- 4H-SiC (space group P6_3mc), (O_C + Ga_Si) complex, 4H phase, charge state -1, on the C site coordinated by 4 Si at 1.89 Å and the Si site coordinated by 4 C at 1.89 to 1.90 Å: DFT-r2SCAN (remark: such values missed their lab check) initial-state chemical shift of the Si 2p binding energy with respect to the defect-free host, averaged over 2 atoms located 2.3 Å from the center of the defect 0.16 eV, ΔE_B(C 1s) w.r.t. perfect bulk (initial-state approx., 1 atom, 2.3 Å from defect center) -0.68 eV, ΔE_B(Si 2p) w.r.t. perfect bulk (initial-state approx., 1 atom, 2.4 Å from defect center) -1.00 eV, initial-state chemical shift of the C 1s binding energy with respect to the defect-free host, averaged over 2 atoms located 2.7 Å from the center of the defect -0.77 eV, ΔE_B(C 1s) w.r.t. perfect bulk (initial-state approx., 1 atom, 3.0 Å from defect center) -0.43 eV, ΔE_B(C 1s) w.r.t. perfect bulk (initial-state approx., 1 atom, 3.1 Å from defect center) -0.46 eV
- Si0.5Ge0.5(100), with OH on each dimer's Si and H on its Ge, on alternate sides of the row, surface O atom (bonded to Si; accepting an H bond from N; 0.1 Å above the adsorbate-free surface's top heavy atom) beside reacted Sn(NMe2)4 (turned into C8H26N4Sn (with H2 from the slab, on Ge)), coverage 0.82 per nm²: r2SCAN ΔSCF on r2SCAN+rVV10 geometries (remark: its lab check passed, but had no case like this; one random arrangement of the alloy; other products may be lower) BE(O 1s) relative to E_vac of the surface prior to adsorption (single-line experimental calibration) 533.16 eV
- amorphous Ga-Zn mixed oxide with a molar Ga-to-Zn ratio of 1:2, O atom (bonded to 1 Ga and 3 Zn; 3.06 Å from the defect) at an O vacancy holding one H (charge -1; as H on metal; the missing O was bonded to 4 Zn; nearest metals Zn at 1.8 Å, Zn at 1.8 Å, Zn at 2.0 Å, Zn at 2.2 Å and Ga at 3.1 Å): DFT-r2SCAN (remark: not checked against measurements; a learned potential made the glass; it may ionize in a larger cell; metals trap two of the electrons, and in HSE06 such forms are almost never as stable as charge +1; without the cell's charged background, about 0.2 eV higher per unit of positive charge; with the core hole its sign may differ) initial-state contribution to the O 1s binding energy shift from the average over O atoms in the defect-free film -0.11 eV, O 1s binding energy shift in the initial-state approximation, relative to the same atom without the defect -0.12 eV
- AlH2F adsorbed on Al-terminated D023-ZrAl3(110): detailed balance with unit sticking on rev-vdW-DF2 (remark: this method missed its lab check on binding energies) desorption rate constant at 200 °C, log10(k/s⁻¹) -4.0, desorption rate constant at 300 °C, log10(k/s⁻¹) -0.4, desorption rate constant at 400 °C, log10(k/s⁻¹) 2.2